Formula  Symmetry  Theory  Compression modulus [GPa]  experimental value
Ru2Ta  No. 139  r2SCAN+rVV10  285  -
monazite-type CaSO4  P21/c  DFT (r2SCAN)  76  CaSO4 (anhydrite, Cmcm): bulk modulus 56.1 GPa (adiabatic)
ScMo2O6  P21/c  DFT (r2SCAN)  225  -
CuAu-ordered AlInAs2  -  DFT (r2SCAN)  66  -